Computed values

According to AM05, Ba$_3$Bi$_{10}$Hf$_3$Mg$_2$ in Amm2 has a density of states within about 0.4 eV of the Fermi level of 0.617 states/eV per atom.
At the MS2 level, GeNiPt in Pm (-0.8% biaxial strain in the (010) plane) shows a density of states within about 0.4 eV of the Fermi level of 0.288 states/eV per atom.
At the PBE level, C$_9$Si$_3$Sn$_4$ in P3m1 (at 8 GPa) shows a density of states within about 0.4 eV of the Fermi level of 0.172 states/eV per atom.
According to PBE, ordered Sn$_{0.25}$Ge$_{0.5}$Si$_{0.25}$ in Cm (R3m order with 75% unlike pairs) has a density of states within about 0.4 eV of the Fermi level of 0.088 states/eV per atom and an energy relative to the Cm order with 62% unlike pairs of 35.21 meV/atom.